First-principles data

compound, symmetry, system, functional, ionization potential (IP) [eV]
Si3CGe2, P3m1, "(11-20) surface, 3.6 Å film", PBE, 4.74